PBEsol predicts that LiNbO3-type LiTaO₃ (-1.6% [0001] uniaxial strain) has an avg. transverse strain εT of 0.479 %.